Computed values

Crystal & System & Theory & Calculated band gap [eV] \\
\hline
HfSSe & nanosheet & PBEsol+SOC & 0.4 \\